Relaxed structures from a DFT study of interstitial B at the coincidence interface of tetragonal MoSi2(110) with N-terminated WC-type TaN(0001)

They can include metastable forms and reference structures, such as a clean host or a free molecule. Learned potentials proposed many of the starting structures, and made any amorphous part.

A slab (BMo26N36Si52Ta27), relaxed in r2SCAN with the first 30 atoms held:
142
Lattice="9.0347 0 0 4.4959 7.8367 0 0 0 36.56" pbc="T T F"
Ta 1.524 0.861 13.285
Ta 4.496 0.863 13.322
Ta 2.999 3.505 13.303
Ta 4.472 6.081 13.3
Ta 7.511 6.122 13.287
Ta 10.539 6.083 13.31
Ta 7.519 0.87 13.385
Ta 6.007 3.479 13.376
Ta 9.02 3.482 13.363
N 9.16 1.657 14.522
N 10.509 4.342 14.503
N 4.483 4.357 14.505
N 7.504 4.51 14.52
N 12.018 6.946 14.511
N 2.969 1.717 14.634
N 5.902 1.678 14.597
N 5.995 6.963 14.581
N 8.972 6.95 14.637
Si 9.589 1.343 16.235
Si 7.448 5.036 16.233
Si 5.285 6.551 16.226
Mo 7.471 7.817 16.174
Si 5.327 1.342 16.294
Si 2.987 2.552 16.283
Si 9.707 6.548 16.286
Mo 5.165 3.935 16.488
Mo 9.79 3.927 16.455
Mo 11.992 7.749 16.491
Si 11.974 5.192 16.64
Si 7.537 2.621 16.73
B 9.02 5.219 6.002
N 7.772 4.498 6.365
N 10.27 4.501 6.357
N 9.018 6.663 6.356
N 2.975 1.724 6.468
N 6.061 1.719 6.486
N 9.035 1.761 6.509
N 4.51 4.394 6.472
N 6.027 6.957 6.492
N 12.015 6.958 6.504
Ta 1.513 0.87 7.457
Ta 4.516 0.915 7.518
Ta 7.522 0.875 7.485
Ta 3.043 3.46 7.509
Ta 5.98 3.464 7.524
Ta 4.506 6.091 7.454
Ta 9.024 3.385 7.598
Ta 7.43 6.143 7.59
Ta 10.609 6.145 7.588
N 10.549 4.337 9.042
N 9.013 6.995 9.045
N 9.016 1.743 9.121
N 3.032 1.755 9.084
N 5.992 1.756 9.102
N 4.508 4.319 9.086
N 7.489 4.338 9.055
N 6 6.966 9.103
N 12.019 6.975 9.114
Ta 1.502 0.872 10.447
Ta 3.003 3.479 10.443
Ta 4.496 6.092 10.446
Ta 4.512 0.875 10.457
Ta 7.519 0.874 10.476
Ta 6.007 3.48 10.467
Ta 9.018 3.483 10.468
Ta 7.51 6.095 10.452
Ta 10.517 6.095 10.454
N 5.989 6.961 11.848
N 6.013 1.74 11.903
N 9.03 1.741 11.882
N 3.006 1.753 11.86
N 4.499 4.354 11.854
N 7.516 4.358 11.881
N 10.522 4.353 11.857
N 9.023 6.962 11.866
N 12.022 6.965 11.859
Si 6.376 7.184 18.543
Si 4.073 0.617 18.607
Mo 1.847 1.939 18.633
Mo 8.608 5.865 18.632
Si 8.631 0.601 18.666
Mo 6.338 1.93 18.708
Si 4.107 3.241 18.666
Si 10.847 4.54 18.711
Si 6.326 4.579 18.664
Mo 4.102 5.866 18.713
Si 10.862 7.179 18.667
Si 8.643 3.264 18.769
Si 5.231 1.289 20.944
Si 9.768 1.29 20.922
Si 2.951 2.58 20.907
Si 7.465 2.583 20.947
Mo 5.227 3.896 20.939
Mo 9.743 3.903 20.941
Si 7.49 5.225 20.918
Si 12.019 5.221 20.931
Si 5.213 6.512 20.924
Si 9.713 6.508 20.906
Mo 7.472 7.82 20.916
Mo 11.986 7.826 20.937
Si 4.085 0.63 23.191
Si 8.613 0.629 23.197
Mo 1.836 1.945 23.196
Mo 6.362 1.933 23.199
Si 4.103 3.253 23.182
Si 8.623 3.252 23.193
Si 6.342 4.549 23.193
Si 10.859 4.547 23.206
Mo 4.086 5.871 23.184
Mo 8.61 5.858 23.192
Si 6.357 7.176 23.188
Si 10.872 7.173 23.187
Mo 5.22 3.912 25.406
Si 12.014 5.204 25.424
Si 5.225 1.313 25.456
Si 9.76 1.293 25.474
Si 2.965 2.589 25.496
Si 7.478 2.605 25.458
Mo 9.739 3.907 25.481
Si 7.494 5.217 25.454
Si 5.226 6.515 25.461
Si 9.713 6.511 25.459
Mo 7.461 7.821 25.456
Mo 11.991 7.812 25.48
Mo 6.352 1.993 27.609
Si 6.378 4.532 27.62
Si 10.966 4.518 27.6
Mo 4.144 5.826 27.633
Si 4.075 0.667 27.715
Si 8.584 0.76 27.745
Mo 1.846 1.92 27.712
Mo 8.642 5.868 27.699
Si 10.728 7.321 27.671
Si 8.58 3.241 27.833
Si 6.47 7.121 27.808
Si 4.196 3.243 27.851
Mo 10.945 5.951 29.609
Mo 4.706 7.128 29.642
Si 7.101 0.589 29.673
Si 2.099 3.35 29.747
Si 8.945 4.494 29.855
Si 4.076 4.727 30.057

A slab (BMo26N36Si52Ta27), relaxed in r2SCAN with the first 30 atoms held:
142
Lattice="9.0347 0 0 4.4959 7.8367 0 0 0 36.56" pbc="T T F"
Ta 1.524 0.861 13.285
Ta 4.496 0.863 13.322
Ta 2.999 3.505 13.303
Ta 4.472 6.081 13.3
Ta 7.511 6.122 13.287
Ta 10.539 6.083 13.31
Ta 7.519 0.87 13.385
Ta 6.007 3.479 13.376
Ta 9.02 3.482 13.363
N 9.16 1.657 14.522
N 10.509 4.342 14.503
N 4.483 4.357 14.505
N 7.504 4.51 14.52
N 12.018 6.946 14.511
N 2.969 1.717 14.634
N 5.902 1.678 14.597
N 5.995 6.963 14.581
N 8.972 6.95 14.637
Si 9.589 1.343 16.235
Si 7.448 5.036 16.233
Si 5.285 6.551 16.226
Mo 7.471 7.817 16.174
Si 5.327 1.342 16.294
Si 2.987 2.552 16.283
Si 9.707 6.548 16.286
Mo 5.165 3.935 16.488
Mo 9.79 3.927 16.455
Mo 11.992 7.749 16.491
Si 11.974 5.192 16.64
Si 7.537 2.621 16.73
N 6.027 1.749 6.52
N 9.043 1.749 6.514
N 3.018 1.75 6.503
N 4.517 4.361 6.507
N 7.527 4.365 6.513
N 10.538 4.361 6.506
N 6.013 6.974 6.497
N 9.027 6.974 6.504
N 12.038 6.976 6.509
Ta 1.507 0.871 7.495
Ta 4.515 0.873 7.505
Ta 7.528 0.877 7.516
Ta 3.004 3.484 7.493
Ta 6.018 3.485 7.514
Ta 9.023 3.484 7.51
Ta 4.505 6.1 7.492
Ta 7.513 6.101 7.496
Ta 10.524 6.1 7.495
N 3.004 1.74 9.08
N 6.017 1.742 9.1
N 9.018 1.742 9.092
N 4.506 4.349 9.082
N 7.51 4.347 9.091
N 10.519 4.351 9.08
N 5.998 6.965 9.075
N 9.011 6.968 9.081
N 12.021 6.973 9.084
Ta 1.5 0.871 10.449
Ta 2.999 3.482 10.449
Ta 4.496 6.095 10.448
Ta 7.509 6.096 10.45
Ta 4.512 0.871 10.463
Ta 7.522 0.872 10.477
Ta 6.011 3.482 10.474
Ta 9.019 3.482 10.466
Ta 10.52 6.096 10.451
N 5.99 6.96 11.848
N 6.012 1.74 11.904
N 9.031 1.742 11.881
N 3.007 1.754 11.862
N 4.5 4.353 11.856
N 7.516 4.358 11.879
N 10.523 4.353 11.856
N 9.024 6.963 11.864
N 12.022 6.965 11.859
Si 6.378 7.183 18.541
Si 4.074 0.616 18.604
Mo 1.848 1.939 18.636
Mo 8.609 5.863 18.635
Si 8.633 0.599 18.664
Mo 6.339 1.929 18.71
Si 4.109 3.24 18.665
Si 10.847 4.538 18.71
Si 6.327 4.577 18.664
Mo 4.103 5.865 18.715
Si 10.863 7.177 18.665
Si 8.644 3.263 18.768
Si 0.74 1.289 20.916
Si 5.231 1.286 20.942
Si 2.955 2.576 20.91
Si 7.466 2.58 20.947
Mo 5.23 3.893 20.942
Mo 9.746 3.899 20.944
Si 7.49 5.221 20.917
Si 12.024 5.219 20.928
Si 5.218 6.509 20.923
Si 9.714 6.505 20.904
Mo 7.474 7.817 20.919
Mo 11.989 7.824 20.936
Si 4.084 0.625 23.2
Si 8.627 0.629 23.171
Mo 1.847 1.939 23.208
Mo 6.359 1.928 23.199
Si 4.107 3.249 23.189
Si 8.628 3.249 23.196
Si 6.342 4.545 23.201
Si 10.861 4.544 23.191
Mo 4.093 5.867 23.185
Mo 8.607 5.856 23.193
Si 6.364 7.173 23.194
Si 10.874 7.171 23.174
Si 7.464 2.587 25.427
Mo 5.232 3.905 25.424
Si 2.986 5.188 25.402
Si 9.695 6.494 25.436
Mo 12.015 7.824 25.424
Si 0.739 1.289 25.488
Si 5.216 1.304 25.474
Si 2.961 2.58 25.522
Mo 9.738 3.899 25.47
Si 7.498 5.215 25.479
Si 5.238 6.514 25.465
Mo 7.469 7.813 25.501
Si 10.962 7.074 27.439
Mo 6.307 1.921 27.644
Si 11.006 4.476 27.633
Mo 4.139 5.826 27.624
Si 8.591 0.777 27.747
Si 8.523 3.271 27.674
Si 6.357 4.506 27.657
Mo 8.697 5.883 27.736
Si 3.994 0.749 27.76
Mo 1.807 1.991 27.758
Si 4.152 3.276 27.948
Si 6.458 7.066 27.896
B 5.427 0.025 28.952
Si 9.608 3.949 29.65
Mo 10.98 6.02 29.633
Mo 4.718 7.234 29.677
Si 7.196 0.703 29.788
Si 4.105 4.853 30.073
Si 2.691 2.912 30.208

A slab (BMo26N36Si52Ta27), relaxed in r2SCAN with the first 30 atoms held:
142
Lattice="9.0347 0 0 4.4959 7.8367 0 0 0 36.56" pbc="T T F"
Ta 1.524 0.861 13.285
Ta 4.496 0.863 13.322
Ta 2.999 3.505 13.303
Ta 4.472 6.081 13.3
Ta 7.511 6.122 13.287
Ta 10.539 6.083 13.31
Ta 7.519 0.87 13.385
Ta 6.007 3.479 13.376
Ta 9.02 3.482 13.363
N 9.16 1.657 14.522
N 10.509 4.342 14.503
N 4.483 4.357 14.505
N 7.504 4.51 14.52
N 12.018 6.946 14.511
N 2.969 1.717 14.634
N 5.902 1.678 14.597
N 5.995 6.963 14.581
N 8.972 6.95 14.637
Si 9.589 1.343 16.235
Si 7.448 5.036 16.233
Si 5.285 6.551 16.226
Mo 7.471 7.817 16.174
Si 5.327 1.342 16.294
Si 2.987 2.552 16.283
Si 9.707 6.548 16.286
Mo 5.165 3.935 16.488
Mo 9.79 3.927 16.455
Mo 11.992 7.749 16.491
Si 11.974 5.192 16.64
Si 7.537 2.621 16.73
N 6.027 1.749 6.52
N 9.043 1.748 6.514
N 3.018 1.75 6.503
N 4.517 4.361 6.507
N 7.527 4.364 6.513
N 10.538 4.361 6.506
N 6.013 6.973 6.498
N 9.027 6.974 6.504
N 12.038 6.976 6.509
Ta 1.507 0.871 7.495
Ta 4.515 0.873 7.505
Ta 7.528 0.877 7.516
Ta 3.004 3.484 7.493
Ta 6.018 3.485 7.514
Ta 9.023 3.484 7.51
Ta 4.505 6.1 7.492
Ta 7.513 6.101 7.496
Ta 10.524 6.1 7.495
N 3.004 1.74 9.08
N 6.017 1.742 9.1
N 9.018 1.742 9.092
N 4.506 4.349 9.082
N 7.51 4.347 9.091
N 10.519 4.351 9.08
N 5.998 6.965 9.075
N 9.011 6.968 9.081
N 12.021 6.973 9.084
Ta 1.5 0.871 10.449
Ta 2.999 3.482 10.449
Ta 4.496 6.095 10.448
Ta 7.509 6.096 10.45
Ta 4.512 0.871 10.463
Ta 7.522 0.872 10.477
Ta 6.011 3.482 10.474
Ta 9.019 3.482 10.466
Ta 10.52 6.096 10.451
N 5.99 6.96 11.848
N 6.012 1.74 11.904
N 9.031 1.742 11.881
N 3.007 1.754 11.862
N 4.5 4.353 11.856
N 7.516 4.359 11.879
N 10.523 4.353 11.856
N 9.024 6.963 11.864
N 12.022 6.965 11.859
Si 6.376 7.184 18.543
Si 4.073 0.617 18.607
Mo 1.846 1.939 18.632
Mo 8.607 5.865 18.631
Si 8.631 0.6 18.667
Mo 6.338 1.929 18.708
Si 4.108 3.241 18.666
Si 10.847 4.54 18.711
Si 6.326 4.579 18.665
Mo 4.102 5.866 18.712
Si 10.862 7.178 18.667
Si 8.642 3.263 18.768
Si 5.232 1.288 20.947
Si 9.769 1.29 20.921
Si 2.953 2.579 20.905
Si 7.464 2.582 20.947
Mo 5.227 3.895 20.939
Mo 9.743 3.902 20.938
Si 7.489 5.223 20.919
Si 12.02 5.221 20.929
Si 5.214 6.511 20.923
Si 9.713 6.507 20.906
Mo 7.472 7.819 20.914
Mo 11.986 7.825 20.938
Si 4.088 0.629 23.197
Si 8.609 0.626 23.195
Mo 1.837 1.946 23.191
Mo 6.36 1.934 23.202
Si 4.107 3.253 23.184
Si 8.62 3.251 23.192
Si 6.339 4.548 23.203
Si 10.859 4.548 23.19
Mo 4.087 5.867 23.184
Mo 8.607 5.855 23.186
Si 6.359 7.175 23.184
Si 10.869 7.171 23.189
Si 9.764 1.279 25.447
Mo 5.23 3.911 25.434
Si 12.01 5.203 25.413
Mo 7.468 7.827 25.442
Si 5.234 1.316 25.473
Si 2.978 2.59 25.485
Si 7.474 2.596 25.473
Mo 9.746 3.899 25.458
Si 7.487 5.215 25.46
Si 5.223 6.519 25.464
Si 9.717 6.509 25.462
Mo 11.987 7.81 25.478
Si 10.951 4.538 27.594
Mo 4.108 5.836 27.64
Si 4.085 0.656 27.694
Si 8.598 0.676 27.745
Mo 1.856 1.927 27.677
Mo 6.402 1.98 27.674
Si 8.735 3.108 27.678
Si 6.275 4.672 27.653
Mo 8.578 5.89 27.668
Si 10.693 7.288 27.689
Si 6.442 7.178 27.816
Si 4.156 3.198 27.934
B 7.459 3.84 28.965
Si 7.1 0.502 29.7
Si 10.945 3.345 29.711
Mo 10.87 5.882 29.661
Mo 4.675 7.026 29.696
Si 4.005 4.633 30.016
Si 8.721 4.801 30.066

A slab (BMo26N36Si52Ta27), relaxed in r2SCAN with the first 30 atoms held:
142
Lattice="9.0347 0 0 4.4959 7.8367 0 0 0 36.56" pbc="T T F"
Ta 1.524 0.861 13.285
Ta 4.496 0.863 13.322
Ta 2.999 3.505 13.303
Ta 4.472 6.081 13.3
Ta 7.511 6.122 13.287
Ta 10.539 6.083 13.31
Ta 7.519 0.87 13.385
Ta 6.007 3.479 13.376
Ta 9.02 3.482 13.363
N 9.16 1.657 14.522
N 10.509 4.342 14.503
N 4.483 4.357 14.505
N 7.504 4.51 14.52
N 12.018 6.946 14.511
N 2.969 1.717 14.634
N 5.902 1.678 14.597
N 5.995 6.963 14.581
N 8.972 6.95 14.637
Si 9.589 1.343 16.235
Si 7.448 5.036 16.233
Si 5.285 6.551 16.226
Mo 7.471 7.817 16.174
Si 5.327 1.342 16.294
Si 2.987 2.552 16.283
Si 9.707 6.548 16.286
Mo 5.165 3.935 16.488
Mo 9.79 3.927 16.455
Mo 11.992 7.749 16.491
Si 11.974 5.192 16.64
Si 7.537 2.621 16.73
N 3.018 1.75 6.503
N 6.027 1.748 6.52
N 9.042 1.748 6.514
N 4.517 4.361 6.507
N 7.527 4.364 6.513
N 10.538 4.361 6.506
N 6.013 6.973 6.498
N 9.027 6.974 6.504
N 12.037 6.975 6.509
Ta 1.507 0.871 7.495
Ta 4.514 0.872 7.505
Ta 7.528 0.876 7.516
Ta 3.004 3.484 7.493
Ta 6.018 3.485 7.514
Ta 9.023 3.484 7.51
Ta 4.505 6.1 7.492
Ta 7.513 6.101 7.496
Ta 10.524 6.1 7.495
N 3.004 1.74 9.08
N 6.017 1.742 9.1
N 9.018 1.742 9.092
N 4.506 4.349 9.082
N 7.51 4.347 9.091
N 10.519 4.351 9.08
N 5.998 6.965 9.075
N 9.011 6.968 9.081
N 12.021 6.973 9.084
Ta 1.5 0.871 10.449
Ta 2.999 3.482 10.449
Ta 4.496 6.095 10.448
Ta 7.509 6.096 10.45
Ta 4.512 0.871 10.463
Ta 7.522 0.872 10.477
Ta 6.011 3.482 10.474
Ta 9.019 3.482 10.466
Ta 10.52 6.096 10.451
N 5.99 6.96 11.848
N 6.012 1.74 11.904
N 9.031 1.742 11.881
N 3.007 1.754 11.862
N 4.5 4.353 11.856
N 7.516 4.358 11.879
N 10.523 4.353 11.855
N 9.024 6.963 11.864
N 12.022 6.965 11.859
Si 6.376 7.183 18.544
Si 4.073 0.617 18.608
Mo 1.846 1.939 18.63
Mo 8.608 5.864 18.629
Si 8.632 0.6 18.667
Mo 6.338 1.929 18.706
Si 4.107 3.24 18.666
Si 10.847 4.54 18.712
Si 6.326 4.579 18.664
Mo 4.102 5.865 18.712
Si 10.862 7.178 18.668
Si 8.642 3.263 18.77
Si 5.232 1.288 20.946
Si 9.769 1.289 20.923
Si 2.951 2.578 20.908
Si 7.465 2.581 20.947
Mo 5.227 3.893 20.937
Mo 9.744 3.901 20.938
Si 7.49 5.223 20.918
Si 12.019 5.22 20.932
Si 5.214 6.512 20.924
Si 9.714 6.506 20.906
Mo 7.471 7.819 20.91
Mo 11.986 7.825 20.935
Si 4.085 0.627 23.193
Si 8.614 0.63 23.198
Mo 1.839 1.941 23.195
Mo 6.361 1.931 23.199
Si 4.102 3.25 23.18
Si 8.623 3.251 23.194
Si 6.341 4.546 23.19
Si 10.856 4.545 23.211
Mo 4.087 5.87 23.179
Mo 8.608 5.86 23.179
Si 6.36 7.176 23.189
Si 10.873 7.172 23.186
Mo 5.221 3.908 25.405
Si 2.987 5.202 25.413
Si 7.493 5.208 25.429
Si 5.227 1.312 25.457
Si 9.758 1.295 25.482
Si 2.967 2.588 25.5
Si 7.484 2.602 25.477
Mo 9.749 3.9 25.462
Si 5.228 6.519 25.461
Si 9.726 6.505 25.456
Mo 7.468 7.818 25.462
Mo 11.996 7.811 25.477
Mo 6.342 1.984 27.621
Si 6.369 4.533 27.587
Si 10.967 4.532 27.575
Mo 4.158 5.83 27.639
Si 4.067 0.694 27.731
Mo 1.829 1.93 27.708
Mo 8.604 5.91 27.699
Si 10.766 7.29 27.663
Si 8.583 0.784 27.754
Si 6.434 7.146 27.796
Si 4.182 3.234 27.91
Si 8.581 3.3 27.944
Mo 10.989 5.939 29.644
Si 7.058 0.601 29.686
Si 10.867 3.412 29.701
B 9.008 6.482 29.686
Mo 4.644 7.098 29.657
Si 4.113 4.638 30.025
Si 8.683 4.546 30.162

A slab (BMo26N36Si52Ta27), relaxed in r2SCAN with the first 30 atoms held:
142
Lattice="9.0347 0 0 4.4959 7.8367 0 0 0 36.56" pbc="T T F"
Ta 1.524 0.861 13.285
Ta 4.496 0.863 13.322
Ta 2.999 3.505 13.303
Ta 4.472 6.081 13.3
Ta 7.511 6.122 13.287
Ta 10.539 6.083 13.31
Ta 7.519 0.87 13.385
Ta 6.007 3.479 13.376
Ta 9.02 3.482 13.363
N 9.16 1.657 14.522
N 10.509 4.342 14.503
N 4.483 4.357 14.505
N 7.504 4.51 14.52
N 12.018 6.946 14.511
N 2.969 1.717 14.634
N 5.902 1.678 14.597
N 5.995 6.963 14.581
N 8.972 6.95 14.637
Si 9.589 1.343 16.235
Si 7.448 5.036 16.233
Si 5.285 6.551 16.226
Mo 7.471 7.817 16.174
Si 5.327 1.342 16.294
Si 2.987 2.552 16.283
Si 9.707 6.548 16.286
Mo 5.165 3.935 16.488
Mo 9.79 3.927 16.455
Mo 11.992 7.749 16.491
Si 11.974 5.192 16.64
Si 7.537 2.621 16.73
N 6.027 1.749 6.52
N 9.043 1.748 6.514
N 3.018 1.75 6.503
N 4.517 4.361 6.507
N 7.527 4.364 6.513
N 10.538 4.361 6.506
N 6.013 6.973 6.497
N 9.027 6.974 6.504
N 12.038 6.976 6.509
Ta 1.507 0.871 7.495
Ta 4.515 0.873 7.505
Ta 7.528 0.877 7.516
Ta 3.004 3.484 7.493
Ta 6.018 3.485 7.514
Ta 9.023 3.484 7.51
Ta 4.505 6.1 7.492
Ta 7.513 6.101 7.496
Ta 10.524 6.1 7.495
N 3.004 1.74 9.08
N 6.017 1.742 9.1
N 9.018 1.742 9.092
N 4.506 4.349 9.082
N 7.51 4.347 9.091
N 10.519 4.351 9.08
N 5.998 6.965 9.075
N 9.011 6.968 9.081
N 12.021 6.973 9.084
Ta 1.5 0.871 10.449
Ta 2.999 3.482 10.449
Ta 4.496 6.095 10.448
Ta 7.509 6.096 10.45
Ta 4.512 0.871 10.463
Ta 7.522 0.872 10.477
Ta 6.011 3.482 10.474
Ta 9.019 3.482 10.466
Ta 10.52 6.096 10.451
N 5.99 6.96 11.848
N 6.012 1.74 11.904
N 9.031 1.742 11.881
N 3.007 1.754 11.862
N 4.5 4.353 11.856
N 7.516 4.359 11.879
N 10.523 4.353 11.855
N 9.024 6.963 11.864
N 12.022 6.964 11.859
Si 6.376 7.183 18.546
Si 4.073 0.617 18.609
Mo 1.846 1.939 18.629
Mo 8.608 5.864 18.628
Si 8.632 0.6 18.667
Mo 6.337 1.929 18.705
Si 4.107 3.24 18.666
Si 10.848 4.54 18.712
Si 6.327 4.579 18.665
Mo 4.103 5.866 18.711
Si 10.862 7.177 18.668
Si 8.642 3.263 18.77
Si 5.229 1.286 20.942
Si 9.769 1.289 20.923
Si 2.952 2.578 20.909
Si 7.465 2.582 20.946
Mo 5.227 3.895 20.935
Mo 9.744 3.902 20.937
Si 7.49 5.223 20.92
Si 12.02 5.221 20.932
Si 5.214 6.511 20.928
Si 9.714 6.506 20.908
Mo 7.471 7.817 20.909
Mo 11.986 7.824 20.932
Si 4.081 0.623 23.197
Si 8.614 0.625 23.195
Mo 1.839 1.941 23.189
Mo 6.359 1.929 23.185
Si 4.103 3.25 23.184
Si 8.629 3.253 23.19
Si 10.865 4.548 23.202
Si 6.339 4.551 23.193
Mo 4.087 5.871 23.181
Mo 8.608 5.857 23.188
Si 6.356 7.172 23.196
Si 10.871 7.171 23.187
Si 7.46 2.598 25.411
Mo 5.224 3.911 25.392
Si 5.212 1.303 25.453
Si 9.771 1.295 25.472
Si 2.974 2.587 25.499
Mo 9.755 3.9 25.462
Si 7.494 5.214 25.463
Si 12.024 5.218 25.451
Si 5.229 6.516 25.495
Si 9.715 6.496 25.471
Mo 7.462 7.817 25.463
Mo 11.982 7.824 25.462
Mo 6.336 1.986 27.591
Si 8.524 3.254 27.625
Si 6.328 4.535 27.636
Si 10.993 4.491 27.649
Mo 4.132 5.785 27.637
Si 4.046 0.627 27.725
Si 8.569 0.732 27.683
Mo 8.652 5.819 27.702
Si 10.729 7.297 27.678
Mo 1.814 1.947 27.755
Si 4.157 3.227 27.859
Si 6.423 7.053 27.853
Si 7.101 0.667 29.636
Si 9.373 4.087 29.732
Mo 11.031 5.984 29.655
Mo 4.898 7.674 29.746
B 9.906 2.036 29.93
Si 2.599 3.187 29.987
Si 4.181 5.033 30.075

A slab (BMo26N36Si52Ta27), relaxed in r2SCAN with the first 30 atoms held:
142
Lattice="9.0347 0 0 4.4959 7.8367 0 0 0 36.56" pbc="T T F"
Ta 1.524 0.861 13.285
Ta 4.496 0.863 13.322
Ta 2.999 3.505 13.303
Ta 4.472 6.081 13.3
Ta 7.511 6.122 13.287
Ta 10.539 6.083 13.31
Ta 7.519 0.87 13.385
Ta 6.007 3.479 13.376
Ta 9.02 3.482 13.363
N 9.16 1.657 14.522
N 10.509 4.342 14.503
N 4.483 4.357 14.505
N 7.504 4.51 14.52
N 12.018 6.946 14.511
N 2.969 1.717 14.634
N 5.902 1.678 14.597
N 5.995 6.963 14.581
N 8.972 6.95 14.637
Si 9.589 1.343 16.235
Si 7.448 5.036 16.233
Si 5.285 6.551 16.226
Mo 7.471 7.817 16.174
Si 5.327 1.342 16.294
Si 2.987 2.552 16.283
Si 9.707 6.548 16.286
Mo 5.165 3.935 16.488
Mo 9.79 3.927 16.455
Mo 11.992 7.749 16.491
Si 11.974 5.192 16.64
Si 7.537 2.621 16.73
N 6.027 1.749 6.52
N 9.043 1.748 6.514
N 3.018 1.75 6.503
N 4.517 4.361 6.507
N 7.527 4.365 6.513
N 10.538 4.361 6.506
N 6.013 6.974 6.498
N 9.027 6.974 6.504
N 12.038 6.976 6.509
Ta 1.507 0.871 7.495
Ta 4.515 0.873 7.505
Ta 7.528 0.877 7.516
Ta 3.004 3.484 7.493
Ta 6.018 3.485 7.514
Ta 9.023 3.484 7.51
Ta 4.505 6.1 7.492
Ta 7.513 6.101 7.496
Ta 10.524 6.1 7.495
N 3.004 1.74 9.08
N 6.017 1.742 9.1
N 9.018 1.742 9.092
N 4.506 4.349 9.082
N 7.51 4.347 9.091
N 10.519 4.351 9.08
N 5.998 6.965 9.075
N 9.011 6.968 9.081
N 12.021 6.973 9.084
Ta 1.5 0.871 10.449
Ta 2.999 3.482 10.449
Ta 4.496 6.095 10.448
Ta 7.509 6.096 10.45
Ta 4.512 0.871 10.463
Ta 7.522 0.872 10.477
Ta 6.011 3.482 10.474
Ta 9.019 3.482 10.466
Ta 10.52 6.096 10.451
N 5.99 6.96 11.848
N 6.012 1.74 11.904
N 9.031 1.742 11.881
N 3.007 1.754 11.862
N 4.5 4.353 11.856
N 7.516 4.358 11.879
N 10.523 4.353 11.856
N 9.024 6.963 11.864
N 12.022 6.965 11.859
Si 6.377 7.183 18.541
Si 4.074 0.617 18.606
Mo 1.847 1.938 18.634
Mo 8.608 5.864 18.633
Si 8.631 0.599 18.665
Mo 6.339 1.93 18.709
Si 4.108 3.241 18.665
Si 10.847 4.539 18.711
Si 6.327 4.578 18.664
Mo 4.102 5.865 18.715
Si 10.863 7.178 18.666
Si 8.643 3.263 18.769
Si 5.234 1.289 20.944
Si 9.768 1.287 20.915
Si 2.953 2.578 20.905
Si 7.466 2.581 20.949
Mo 5.229 3.894 20.941
Mo 9.745 3.901 20.943
Si 7.492 5.223 20.916
Si 12.021 5.22 20.933
Si 5.214 6.51 20.925
Si 9.716 6.506 20.902
Mo 7.473 7.818 20.917
Mo 11.987 7.824 20.939
Si 4.089 0.624 23.185
Si 8.611 0.626 23.197
Mo 1.835 1.942 23.19
Mo 6.363 1.934 23.209
Si 8.624 3.25 23.197
Si 4.109 3.255 23.181
Si 6.345 4.547 23.186
Si 10.859 4.548 23.209
Mo 4.089 5.866 23.193
Mo 8.611 5.855 23.187
Si 6.356 7.171 23.187
Si 10.874 7.17 23.185
Si 2.951 2.571 25.419
Mo 5.226 3.91 25.431
Si 2.988 5.205 25.442
Si 7.505 5.215 25.435
Mo 7.466 7.812 25.443
Si 5.233 1.304 25.467
Si 9.75 1.283 25.461
Si 7.478 2.605 25.488
Mo 9.751 3.904 25.483
Si 5.228 6.506 25.486
Si 9.728 6.509 25.453
Mo 11.993 7.801 25.484
Si 4.042 3.125 27.629
Si 10.985 4.502 27.634
Si 4.059 0.627 27.713
Si 8.538 0.775 27.712
Mo 1.818 1.913 27.661
Mo 6.318 2.025 27.663
Si 6.46 4.593 27.676
Mo 4.197 5.789 27.712
Mo 8.641 5.899 27.675
Si 10.747 7.316 27.704
Si 6.468 7.15 27.807
Si 8.618 3.268 27.901
B 5.241 3.831 29.057
Mo 10.903 5.89 29.643
Mo 4.741 7.319 29.649
Si 7.093 0.584 29.692
Si 10.522 3.266 29.717
Si 8.688 4.708 29.951
Si 4.082 4.928 30.184
